## clean In0.5Ga0.5As(110), surface In atom (bonded to 3 As, and to Cl of the adsorbate; 0.3 Å below the adsorbate-free surface's top heavy atom) beside reacted Cl2 (split into Cl (on In) and Cl (on As)), adsorbate coverage of 0.69 per nm²
r²SCAN ΔSCF on r²SCAN+rVV10 geometries results
remark: its lab check passed, but had no case like this; the alloy is an ordered stand-in; other products may be lower
core-level In 3d5/2 binding-energy shift (relative to the substrate's own line): 0.14 eV
initial-state part of the In 3d5/2 shift (relative to the substrate's own line): -0.15 eV
final-state (screening) part of the In 3d5/2 shift (relative to the substrate's own line): 0.29 eV

## rutile stannic oxide, osmium atom occupying a tin lattice site (OsSn), charge +1, spin 3/2, about D2h symmetry, nucleus: O with 3 Sn at 2.05 to 2.07 Å, 4.24 Å from the atom with the most spin, mean of 8 alike
PBEsol on HSE06 geometries results
isotropic ¹⁷O hyperfine coupling a: -0.85 MHz
axial ¹⁷O hyperfine coupling b (A∥ = a + 2b): -0.33 MHz
quadrupole coupling eQVzz/h of ¹⁷O: 6.53 MHz
net spin on the atom (in its Voronoi cell): 0.005 electrons

## free-standing (100) GaN slab (bct, P42/mnm) comprising 6 cation layers, orientation referred to a 5.5 Å × 5.5 Å × 3.2 Å cell, 2×1 periodic cell, after adsorption of 4 H2O per 35 Å² on each face
r²SCAN+rVV10 results
remark: the same calculation in HSE06 missed its lab check; sensitive to the arrangement of H; the k-mesh can miss a band edge
ionisation energy (from the bulk band edge, mean of both faces): 4.42 eV

## fcc Cu Σ5(310)[001] STGB (Ag on a host site at the boundary), uniaxial tensile strain along the GB normal at 0 K with fixed transverse dimensions, one silver atom per 0.20 nm² of GB, bicrystal of 40 sites, 3.6 Å wide at its narrowest, 12 Å between GBs, strain measured from the undoped bicrystal's length
r2SCAN meta-GGA results
distance between the Cu-Cu neighbours that the load stretches most (at 0% strain): 2.48 Å
radius of the largest void, to the nearest nucleus (at 0% strain): 2.0 Å

## loss of one H atom from adsorbed H2O to the Mo(321) surface, leaving OH* and H*, at a chlorine precoverage of 7.2 atoms per nm², surface cell area 1.11 nm²
optB88-vdW//rev-vdW-DF2 results
remark: the same calculation in rev-vdW-DF2 missed its lab check on clean surfaces' barriers; any barrier to entering the layer is left out
energy of the transition state relative to the gas-phase reactant: -0.36 eV

## α-quartz SiO2 (P3221), C on O's site next to interstitial Na, charge 0, spin 1/2, about C1 symmetry, nucleus: Si with 3 O at 1.61 to 1.64 Å and 1 C at 1.82 Å, 1.82 Å from the atom with the most spin
HSE06 hybrid DFT results
remark: the isotropic part lacks core polarization
isotropic ²⁹Si hyperfine coupling a: 43.4 MHz
axial ²⁹Si hyperfine coupling b (A∥ = a + 2b): -1.53 MHz

## Li_i in amorphous Ti35Al15N50, initially placed in the largest voids and relaxed, averaged over sites
r2SCAN meta-GGA results
remark: this method missed its lab check; a learned potential made the glass; single hops understate the barrier to diffusion
barrier of the easiest single hop: 1.10 eV
solution energy at the easiest hop's saddle (against bulk Li): 0.52 eV

## amorphous Ga-Zn oxide (Ga:Zn = 2:1), Zn atom (bonded to 4 O; to 3 O without the defect; 2.30 Å from the defect) at interstitial H (charge -1; as a hydroxyl; nearest metals Zn at 2.3 Å, Ga at 2.5 Å, Ga at 3.1 Å, Zn at 3.4 Å and Ga at 3.4 Å)
r2SCAN meta-GGA results
remark: such values missed their lab check; a learned potential made the glass; metals trap two of the electrons
quadrupole coupling C_Q of ⁶⁷Zn: 13.9 MHz
field-gradient asymmetry η: 0.79